## TaMoC2 [P-6m2], superlattice, 4/4 stacking
optB88-vdW results
remark: doubtful: it includes the strain energy of another functional's geometry
ΔE_f: -0.28 eV/atom

## PdNiGe [P4/nmm]
r²SCAN-L results
remark: doubtful: it includes the strain energy of another functional's geometry
ΔE_f: -0.40 eV/atom